Simulation summary

r²SCAN+U gives MgFe2O5 in Cmcm an elastic constant (C11) of 215 GPa, an elastic constant (C12) of 97.5 GPa, an elastic constant (C13) of 94.1 GPa, an elastic constant (C22) of 230 GPa, an elastic constant (C23) of 70.8 GPa and an elastic constant (C33) of 254 GPa.